{"compound": "reaction Mo(acac)2* + O* → Mo(acac)* + CH3C(O)2CHC(CH3)O* on Mo(321)", "system": "acac: acetylacetonate", "method": "harmonic transition-state theory on optB88-vdW//rev-vdW-DF2", "remark": "the same calculation in rev-vdW-DF2 missed its lab check on barriers; a much lower path may exist; only an estimate, as no saddle converged", "log10 of the forward rate constant in site⁻¹ s⁻¹ at 200 °C and unit coverages": -11.8, "log10 of the forward rate constant in site⁻¹ s⁻¹ at 300 °C and unit coverages": -7.3, "log10 of the forward rate constant in site⁻¹ s⁻¹ at 400 °C and unit coverages": -4.1, "300 °C reverse rate constant per site at unit coverages, log10(k/s⁻¹)": -3.4}